First-principles data

Q: What does ωB97M(2) with measured sublimation enthalpies give for the reaction MoO2I2(g) + 1/2 chd(g) → Mo(s) + 1/3 C6H6(g) + CO2(g) + 2 HI(g) (chd: 1,3-cyclohexadiene) (remark: the same calculation in ωB97M-V missed its lab check)?
A: The ΔH_298K for the reaction is 0.64 eV.

Q: What does ωB97M(2) with measured sublimation enthalpies and rev-vdW-DF2's formation energy of the solid give for the reaction Rh(C2H4)2Cp(g) + 2 AlH(CH3)2(g) → RhAl(s) + AlCp(g) + 1/3 CH2CHCCH(g) + 2 C2H4(g) + H2(g) + 8/3 CH4(g) (remark: the same calculation in ωB97M-V missed its lab check)?
A: The ΔH_298K for the reaction is -2.11 eV.

Q: What does CCSD(T) with measured sublimation enthalpies and rev-vdW-DF2's formation energy of the solid give for the reaction TiCpCl3(g) + 5 AlH3(N(CH3)3)(g) → Al3Ti(s) + AlCp(g) + AlCl3(g) + 5 N(CH3)3(g) + 15/2 H2(g)?
A: The ΔH_298K for the reaction is 1.16 eV.

Task: estimate the ωB97M(2) with measured sublimation enthalpies result for the reaction Rh(acac)(CO)2(g) + 1/2 H2(g) → Rh(s) + CH3CCH(g) + CH2CO(g) + 2 CO(g) + H2O(g) (acac: acetylacetonate) (remark: the same calculation in ωB97M-V missed its lab check).
Answer: ΔH_298K for the reaction 3.55 eV

Q: What does ωB97M-V with measured sublimation enthalpies and rev-vdW-DF2's formation energy of the solid give for the reaction MoF6(g) + 7/2 SiH4(g) → MoSi2(s) + 3/2 SiF4(g) + 7 H2(g) (remark: this method missed its lab check)?
A: The ΔH_298K for the reaction is -10.39 eV.

Task: estimate the ωB97M-V with measured sublimation enthalpies result for the reaction Ir(EtCp)(cod)(g) + 9/4 CH3OH(g) → Ir(s) + 15/2 C2H4(g) + 9/4 CO(g) (cod: 1,5-cyclooctadiene) (remark: this method missed its lab check).
Answer: ΔH_298K for the reaction 4.75 eV

Q: What does ωB97M-V with measured sublimation enthalpies give for the reaction RuCp2(g) + 10 HCOOH(g) → Ru(s) + 20 CO(g) + 15 H2(g) (remark: this method missed its lab check)?
A: The ΔH_298K for the reaction is 14.69 eV.

Task: estimate the CCSD(T) with measured sublimation enthalpies and rev-vdW-DF2's formation energy of the solid result for the reaction Pt(MeCp)(CH3)3(g) + 2 SiH3Cl(g) → PtSi(s) + cyclo[C(CH2)CHCHCHCH](g) + SiCl2(g) + 3/2 C2H4(g) + 5 H2(g).
Answer: ΔH_298K for the reaction 0.98 eV

Q: What does CCSD(T) with measured sublimation enthalpies and rev-vdW-DF2's formation energy of the solid give for the reaction Ir(C2H4)2Cp(g) + 2 Al(CH3)3(g) → IrAl(s) + AlCp(g) + 7/2 C2H4(g) + 3 CH4(g)?
A: The ΔH_298K for the reaction is -1.20 eV.

Task: estimate the CCSD(T) with measured sublimation enthalpies and rev-vdW-DF2's formation energy of the solid result for the reaction 3 RhH(PF3)4(g) + 4 SiH4(g) → Rh3Si4(s) + 12 PF3(g) + 19/2 H2(g).
Answer: ΔH_298K for the reaction -0.34 eV

Q: What does ωB97M(2) with measured sublimation enthalpies and rev-vdW-DF2's formation energy of the solid give for the reaction Ni(CH2CHCH2)Cp(g) + 2 SiH3N(CH3)2(g) → NiSi2(s) + CpH(g) + CH3CHCH2(g) + 2 HN(CH3)2(g) + H2(g) (remark: the same calculation in ωB97M-V missed its lab check)?
A: The ΔH_298K for the reaction is -0.31 eV.

Task: estimate the ωB97M(2) with measured sublimation enthalpies and rev-vdW-DF2's formation energy of the solid result for the reaction 2 Ni(CH2CHCH2)Cp(g) + 4 SiHCl3(g) → Ni2Si(s) + 3 SiCl4(g) + 2 CpH(g) + 2 CH3CHCH2(g) (remark: the same calculation in ωB97M-V missed its lab check).
Answer: ΔH_298K for the reaction -0.81 eV

Task: estimate the ωB97M(2) with measured sublimation enthalpies and rev-vdW-DF2's formation energy of the solid result for the reaction TiF4(g) + 2 Si2H6(g) → TiSi2(s) + 2 SiF2(g) + 6 H2(g) (remark: the same calculation in ωB97M-V missed its lab check).
Answer: ΔH_298K for the reaction 0.44 eV

Task: estimate the ωB97M-V with measured sublimation enthalpies and rev-vdW-DF2's formation energy of the solid result for the reaction Co(iPr-amd)2(g) + AlH3(N(CH3)3)(g) → CoAl(s) + 2 CH3CN(g) + 6 C2H4(g) + 3 HCN(g) + 13/2 H2(g) (iPr-amd: N,N'-diisopropylacetamidinate) (remark: this method missed its lab check).
Answer: ΔH_298K for the reaction 10.03 eV

Task: estimate the ωB97M(2) with measured sublimation enthalpies and rev-vdW-DF2's formation energy of the solid result for the reaction Ta(N(CH3)2)5(g) + 3 Al(CH3)3(g) → Al3Ta(s) + 5 CH3NCH2(g) + 2 C2H6(g) + 5 CH4(g) (remark: the same calculation in ωB97M-V missed its lab check).
Answer: ΔH_298K for the reaction 1.65 eV

Q: What does CCSD(T) with measured sublimation enthalpies and rev-vdW-DF2's formation energy of the solid give for the reaction 6 Al(CH3CH(CH2)CH3)3(g) + Ru(dmbd)(CO)3(g) → RuAl6(s) + dmbd(g) + 9 CH3CH(CH3)CH3(g) + 9 CH3C(CH2)CH3(g) + 3 CO(g) (dmbd: 2,3-dimethylbutadiene)?
A: The ΔH_298K for the reaction is -0.22 eV.

Q: What does ωB97M(2) with measured sublimation enthalpies and rev-vdW-DF2's formation energy of the solid give for the reaction Ti(C6H6)2(g) + Al(CH3)3(g) → TiAl(s) + 2 C6H6(g) + 3/4 C2H4(g) + 3/2 CH4(g) (remark: the same calculation in ωB97M-V missed its lab check)?
A: The ΔH_298K for the reaction is -0.92 eV.

Q: What does ωB97M-V with measured sublimation enthalpies and rev-vdW-DF2's formation energy of the solid give for the reaction 2 TiI4(g) + SiCl4(g) + 4 H2(g) → TiSi(s) + TiCl4(g) + 8 HI(g) (remark: this method missed its lab check)?
A: The ΔH_298K for the reaction is 3.93 eV.

Q: What does ωB97M(2) with measured sublimation enthalpies and rev-vdW-DF2's formation energy of the solid give for the reaction Ru(tmm)(CO)3(g) + 2 SiH3Cl(g) → RuSi(s) + SiCl2(g) + 2 C2H4(g) + 3 CO(g) + 2 H2(g) (tmm: trimethylenemethane) (remark: the same calculation in ωB97M-V missed its lab check)?
A: The ΔH_298K for the reaction is 2.20 eV.